* Hf3Cu4SiGe (#174): vdW-DF-C09 DOS near EF (about ±0.2 eV) 0.324 states/eV per atom
* Ti3SeTe5 (P3m1), +4.5% shear strain between [1-100] and [11-20]: rev-vdW-DF2 DOS near EF (about ±0.2 eV) 0.501 states/eV per atom, E_strain 5.755 meV atom⁻¹, shear stress τ 1.520 GPa
* Nb4Ta3Mo2 (#164), at 4 GPa: HSE06 (remark: doubtful) DOS near EF (about ±0.2 eV) 0.831 states/eV per atom
* Cd2Sn2Se3Te (#99): TASK DOS near EF (about ±0.2 eV) 0.069 states/eV per atom
* Hf6AlGa (#187): r²SCAN DOS near EF (about ±0.2 eV) 0.708 states/eV per atom
* Ta5C3P2 (#166): WC DOS near EF (about ±0.2 eV) 0.275 states/eV per atom
* HfSc2Ga4 (#71), on the lattice of HfTi2Ga4: r²SCAN DOS near EF (about ±0.2 eV) 0.755 states/eV per atom
* HfWS4 (#12): BEEF-vdW DOS near EF (about ±0.2 eV) 0.530 states/eV per atom